Simulation summary

Calculations on oxidation by aqueous peracetic acid (PAA) of the Ge–Ge bond in germanium modeled as a GeH2(GeH3)–GeH3 cluster (oxidation by a one-step mechanism, 1 mol dm⁻³ etchant, 3 explicit water molecules added) with ωB97M-V/SMD//B3LYP-D4 (remark: this method missed its lab check) yield a Gibbs energy of the reactant complex relative to the separated reactants (25 °C) of 21.1 kJ/mol and a Gibbs energy of the product complex relative to the separated reactants (25 °C) of -330.9 kJ/mol.
Calculations on aqueous-phase Ge–Si bond scission in the SiGe cluster model Ge(SiH3)(OH)2-SiH3 by HF in the presence of acetic acid (1 M pre-complexed etchant, +3 explicit H2O, associative route) with r²SCAN-D4/SMD//B3LYP-D4 (remark: this method missed its lab check) yield a Gibbs energy of the reactant complex relative to the separated reactants (25 °C) of 14.7 kJ/mol, a Gibbs energy of the first transition state relative to the separated reactants (Ge-F forms and 2 H transfers, 25 °C) of 67.8 kJ/mol, a Gibbs energy of the intermediate relative to the separated reactants (adduct, 25 °C) of 35.8 kJ/mol, a Gibbs energy of the second transition state relative to the separated reactants (Ge-Si breaks and H transfer, 25 °C) of 131.9 kJ/mol and a Gibbs energy of the product complex relative to the separated reactants (25 °C) of -15.1 kJ/mol.
Calculations on the aqueous acid etch step on an oxidized Ge nitride surface (cluster Ge(OH)3-NHGe(OH)3, Ge-N bond hydrolyzed with H3O⁺) (1 M etchant, 3 more waters treated explicitly, associative channel) with ωB97M-V/C-PCM//B3LYP-D4 (remark: this method missed its lab check) yield a Gibbs energy of the reactant complex relative to the separated reactants (25 °C) of 40.5 kJ/mol, a Gibbs energy of the first transition state relative to the separated reactants (Ge-O forms, 25 °C) of 36.3 kJ/mol, a Gibbs energy of the intermediate relative to the separated reactants (adduct, 25 °C) of 19.0 kJ/mol, a Gibbs energy of the second transition state relative to the separated reactants (Ge-N breaks and H transfer, 25 °C) of 41.3 kJ/mol and a Gibbs energy of the product complex relative to the separated reactants (25 °C) of -17.8 kJ/mol.
Calculations on the aqueous cleavage of the Si-N bond of Si(NHSiH3)2(OH)-NHSiH3 (a cluster model of silicon nitride) by NH2O⁻ (3 further explicit waters, etchant at 1 mol/L, associative path) with LC-ωPBE-D3(BJ)/SMD//B3LYP-D4 (remark: this method missed its lab check) yield a Gibbs energy of the reactant complex relative to the separated reactants (25 °C) of -14.6 kJ/mol, a Gibbs energy of the first transition state relative to the separated reactants (Si-O forms, 25 °C) of 32.9 kJ/mol, a Gibbs energy of the first intermediate relative to the separated reactants (adduct, 25 °C) of 16.4 kJ/mol, a Gibbs energy of the second transition state relative to the separated reactants (H transfer, 25 °C) of 33.0 kJ/mol, a Gibbs energy of the second intermediate relative to the separated reactants (adduct, 25 °C) of 33.7 kJ/mol and a Gibbs energy of the third transition state relative to the separated reactants (Si-N breaks, 25 °C) of 42.3 kJ/mol.